Within hybrid DFT (HSE06), the (010) surface plane of V5Si (Cmmm) (thickness t = 12.2 Å) is found to have an electronic DOS in a window of about ±0.2 eV centered on the Fermi energy of 0.593 states/eV per atom.
Within hybrid DFT (HSE06), a film, in (101) orientation, of EuRu2As2 (about 8 Å thick, with antimony in place of the outermost arsenic) is found to have an electronic DOS in a window of about ±0.2 eV centered on the Fermi energy of 0.413 states/eV per atom, a spin polarization near the Fermi level of 37.24 % and a maximum site-projected spin moment of 6.984 μB.